Computed values

Task: estimate the PBE+rVV10L+U result for a sheet of GeCrTe3 (R-3) (1 layer).
Answer: largest atomic spin magnetic moment 3.590 μ_B

Q: What does MS2 give for InAl2GaZn2O8 (C2/m) (remark: doubtful: it includes the strain energy of another functional's geometry)?
A: The mixing enthalpy with respect to R-3m Zn2GaAl3O8 and R-3m Zn2GaIn3O8 is 30.55 meV per atom.